First-principles data

crystal	symmetry	case	theory	result
Be2CuGaTe4	I-42m	-	DFT-PBEsol	formation enthalpy -0.27 eV per atom
ordered WS1.5Te0.5	P3m1	-1% uniaxial strain along [11-20]	rVV10	lowest Γ-point phonon frequency excluding acoustic modes (imaginary reported as negative) 23.06 cm^-1